Simulation summary

hydroxylated (-111) surface of monoclinic ZrO2, with 4.5 bridging OH groups per nm², reaction [C4H8O]H* + MoO2Cl2 → [C4H8O]MoO2Cl* + HCl at a full inhibitor layer of butanal (bound by butanal + H* → C4H9O*; 3.0 per nm²), supercell area 1.33 nm², p_gas = 10 Pa by transition-state theory on rev-vdW-DF2//r2SCAN+rVV10 (remark: not checked against measurements; with estimated vibrations) => log10 of the net rate per site in s⁻¹ at 250 °C, for this reaction in the absence of competing ones 4.2, log10 of the net rate per site in s⁻¹ at 400 °C, for this reaction in the absence of competing ones 4.1, log10 of the net rate per site in s⁻¹ at 550 °C, for this reaction in the absence of competing ones 3.5
amorphous Al2O3 with 7.2 OH/nm², reaction [C5H5N]* + Mo(CO)6 → [C5H5N]Mo(CO)5* + CO at a full inhibitor layer of pyridine (bound by pyridine → pyridine*; 0.9 per nm²), supercell area 1.11 nm², p_gas = 10 Pa by transition-state theory on ωB97M-V//r2SCAN+rVV10 (remark: not checked against measurements; a product has no bond to the surface, and might desorb; from a constrained structure, not a true saddle; one patch of a glass that a learned potential made; other bonds change too; the slab has a lower form; with estimated vibrations) => log10 of the net rate per site in s⁻¹ at 150 °C, for this reaction in the absence of competing ones -18.0, log10 of the net rate per site in s⁻¹ at 250 °C, for this reaction in the absence of competing ones -14.6, log10 of the net rate per site in s⁻¹ at 350 °C, for this reaction in the absence of competing ones -12.3